{"formula": "gas-phase ion-pair formation e⁻ + InCl2(OtBu) → InCl2⁻ + OtBu⁺ (rearranged) + e⁻", "xc": "r2SCAN-D4//ωB97X-D3(BJ)", "remark": "not checked against measurements", "reaction threshold energy from thermochemistry at 0 K [eV]": 5.56}